Computed values

compound	space group	system	theory	remark	result
magnesium sesquicarbide	C2/m, No. 12	+2.4% strain applied along the [001] axis	LDA	without LO-TO splitting	highest Γ-point phonon frequency 1750 cm^-1
MgV2Br6	C2/m, No. 12	-	r2SCAN+D3(BJ)	not the ground state; without LO-TO splitting	highest Γ-point phonon frequency 282 cm^-1
ordered K0.5Rb0.5ClF	Cmcm, No. 63	-	LDA	doubtful	harmonic mean of the directional hole effective masses 3.274 m0
CaCuTeF	P4/nmm	+0.75% biaxial strain in the (001) plane	LDA	-	calculated electronic band gap 1.39 eV